DFT results

[r2SCAN] zinc-blende cadmium(II) telluride (F-43m), arsenic–vacancy defect pair (As(Te)–V(Te)), charge +1, atom: Cd with 1 As at 2.54 Å and 2 Te at 2.81 Å, 2.5 Å from the defect: QTAIM atomic charge of Cd in the ground state = 0.53 e, change in Cd Bader charge relative to the perfect crystal = -0.07 e